Computed values

Compound; Symmetry; Method; Remark; E_form [eV per atom]
NaLi2MoO3F3; #146; r2SCAN meta-GGA; -; -2.73
Ni2InSnBi2; #132; PET-OMat-S (machine-learned potential); -; -0.02
Zr2MoGe2; P4/mbm; r2SCAN meta-GGA; -; -0.75
W3B2; #127; PET-MAD-S 1.6 (machine-learned potential); -; -0.28
Cs2Cd2OSe2; C2/m; r2SCAN+D4; -; -1.20
Ti6WIr5; Cmmm; PET-OMat-S (machine-learned potential); -; -0.77
ZrAu2Al2; #129; DFT-LDA; doubtful: it includes the strain energy of another functional's geometry; -0.56
La3Mn2Sb3O14; #166; r2SCAN meta-GGA; -; -2.57
RbYIn2I6; #146; r2SCAN meta-GGA; -; -1.34
Hf2GaC; R-3m; HSE06 hybrid DFT; doubtful: it includes the strain energy of another functional's geometry; -0.84
CaRhGa3; #107; r2SCAN+rVV10; -; -0.59
MgTl2ZnF6; #123; WC; doubtful: it includes the strain energy of another functional's geometry; -2.41
LuSbO4; #125; DFT (PBEsol); -; -2.43
BaInGaO4; #74; DFT (PBEsol); -; -1.99
PdNi2Si4; R-3m; HSE06 hybrid DFT; doubtful: it includes the strain energy of another functional's geometry; -0.46
Ta10Ge7; #162; HSE06 hybrid DFT; doubtful: it includes the strain energy of another functional's geometry; -0.41
SrCuBi; #129; OFR2; doubtful: it includes the strain energy of another functional's geometry; -0.52
Ti3Cu6Al; Amm2; GAM; doubtful: it includes the strain energy of another functional's geometry; -0.02
Sr3CaS2Cl4; #6; PET-OMat-S+D3(BJ) (machine-learned potential); -; -2.55
Bi2S2Se; #71; DFT (PBEsol); -; -0.33
Ir2PtAl2Co; I4/mmm; DFT (PBEsol); -; -0.57
Y2AgSe; #63; DFT (PBEsol); -; -1.11
Al6S2OSe6; #44; r2SCAN meta-GGA; -; -1.27
PbSrHfS4; Cmmm; HSE06 hybrid DFT; -; -1.45